Simulation summary

We ran r2SCAN+rVV10 on a freestanding anatase-phase (I41/amd) TiO$_{2}$ nanosheet with (112) faces and 2 cation layers (bare) (remark: not checked against measurements; the film left that phase as it relaxed, and what it became depends on the search) and found that its half the slab's total excess 2D stress along the 5.34 Å lattice vector (tensile positive) is -0.96 N/m, its excess in-plane normal force per unit width per face perpendicular to the 5.34 Å cell edge (positive in tension) is -1.07 N/m and its excess shear stress per face along the 5.34 Å cell edge (absolute value) is 0.00 N/m.